Calculations on skippenite (Bi2TeSe2) (R-3m) with HSE06+SOC yield an electron mass in the lightest direction of 0.060 m_e, an electron mass in the heaviest direction of 0.66 m_e, an electron density of states mass of 0.11 m_e, an effective density of conduction states at 300 K of 9.4e+17 per cm³, a hole mass of 0.36 m_e and a hole mass in the lightest direction of 0.27 m_e.
With r2SCAN shifted to the HSE06 gap, we obtain for Cd<sub>2</sub>GeP<sub>4</sub> (Pnma) a calculated onset above band gap of 0.38 eV, an onset of direct absorption at 10 per μm of 2.34 eV, a direct absorption at 589 nm of 7.3 per μm and an efficiency of an ideal solar cell 0.5 μm thick by direct absorption of 21.2 %.
With DFT (r2SCAN), we obtain for Zr2FeRu (Fm-3m) a volume of 16.8 Å³/atom.
With r2SCAN+U, we obtain for K<sub>2</sub>CeAlSi<sub>4</sub>O<sub>12</sub> (C2/c) an energy of formation of -3.19 eV/atom.
With DFT (r2SCAN), we obtain for TiCo<sub>4</sub>Ga<sub>3</sub> (I4/mmm) an absorption of a small sphere in water (400 to 700 nm) of 10 μm²/μm³ and an absorption of a small sphere in water (700 to 1350 nm) of 5.3 μm²/μm³.
Calculations on Cu<sub>6</sub>VWSe<sub>8</sub> (F-43m) with hybrid DFT (HSE06) yield a calculated band gap of 1.26 eV.
With r2SCAN+U, we obtain for AgNi(CO<sub>3</sub>)<sub>2</sub> (C2/c) a net moment of 0.00 μB/atom.
With r2SCAN+rVV10, we obtain for CaYNi<sub>2</sub> (R3m) a field gradient Vzz (Ca) of -1.68 ×10²¹ V/m², a field gradient's asymmetry (Ca) of 0.00, a quadrupole coupling size (Ca) of 1.66 MHz, a highest NQR line (Ca) of 0.355 MHz, a field gradient Vzz (Y) of -0.05 ×10²¹ V/m² and a field gradient's asymmetry (Y) of 0.00.
With DFT (r2SCAN), we obtain for Ta<sub>4</sub>NbCr (P4/mmm) a states at the Fermi level of 1.08 per eV per atom.
With DFT (r2SCAN), we obtain for Cr<sub>2</sub>MnFe (F-43m) a magnetisation of 0.70 T and a spin polarisation at Fermi level of 96 %.
With DFT (r2SCAN), we obtain for Sc4PdAl (F-43m) an electrons per atom (filled shells, Sc 3d) of 1.8, a band centre from the Fermi level (filled shells, Sc 3d) of -1.33 eV, an electrons per atom (filled shells, Pd 4d) of 9.2, a band centre from the Fermi level (filled shells, Pd 4d) of -3.98 eV, an electrons per atom (filled shells, Al 3p) of 2.7 and a band centre from the Fermi level (filled shells, Al 3p) of -2.32 eV.
With DFT (r2SCAN), we obtain for K<sub>4</sub>CaUSi<sub>4</sub>O<sub>14</sub> (P-4n2) a mean Bader basin volume (K) of 20.7 Å³, a mean Bader basin volume (Ca) of 11.8 Å³, a mean Bader basin volume (U) of 14.4 Å³, a mean Bader basin volume (Si) of 2.8 Å³ and a mean Bader basin volume (O) of 17.7 Å³.
With DFT (r2SCAN), we obtain for CsAg<sub>3</sub>Cd<sub>4</sub>F<sub>12</sub> (Im-3) a volume of 15.7 Å³/atom.
With r2SCAN+rVV10 shifted to the HSE06 gap, we obtain for C6H15N3OP2 (P-3) a refractive index at long wavelengths of 1.68, an electronic permittivity of 2.83, a refractive index at 589 nm of 1.70, a birefringence at long wavelengths of 0.029, a birefringence at 589 nm of 0.030 and a Abbe number of 47.
Calculations on SrAg2SiSe2S2 (C2) with DFT (r2SCAN) yield a distance to the next valence band of 1.65 eV.
Calculations on MgHgSe2 (Cm) with r2SCAN+rVV10 yield a mean Bader charge (Mg) of 1.65 e, a mean Bader charge (Hg) of 0.44 e and a mean Bader charge (Se) of -1.04 e.